crystal  symmetry  case  functional  remark  result
Au2Ni3Sn2  No. 8  under uniaxial strain of -1.6% in the [010] direction  PBE  -  electronic density of states near the Fermi level (within about 0.2 eV) 0.650 states/eV per atom; E(ε) − E(0) 0.989 meV/atom; axial stress under uniaxial loading (tensile positive) -1.127 GPa
Heusler Ni2ZnGe  -  -  PBEsol  -  electronic density of states near the Fermi level (within about 0.2 eV) 0.475 states/eV per atom; Fermi-surface average of vF 6.385 10⁵ m/s; Hill shear modulus 40.57 GPa; E_Hill 113.0 GPa; elastic modulus C11 192.1 GPa; elastic modulus C12 166.6 GPa
TiIrPd2Si4  No. 6  -1% biaxial strain parallel to (001)  PBEsol  -  electronic density of states near the Fermi level (within about 0.2 eV) 0.285 states/eV per atom; E(ε) − E(0) 2.515 meV/atom; average in-plane stress (tensile positive) -2.801 GPa
PtPd2  No. 139  under uniaxial strain of +2% in the [100] direction  LAK  -  electronic density of states near the Fermi level (within about 0.2 eV) 1.875 states/eV per atom
ScSbTe3  No. 71  P = 4 GPa  PBE  doubtful  electronic density of states near the Fermi level (within about 0.2 eV) 0.555 states/eV per atom
Pb3Si5  P3m1  -  LDA  -  electronic density of states near the Fermi level (within about 0.2 eV) 0.264 states/eV per atom
LiCu2P2  No. 139  under uniaxial strain of +2.4% in the [001] direction  PBEsol  -  electronic density of states near the Fermi level (within about 0.2 eV) 0.193 states/eV per atom
TiOCl  -  2D sheet, lattice fixed to that of VOCl  PBE  -  electronic density of states near the Fermi level (within about 0.2 eV) 0.460 states/eV per atom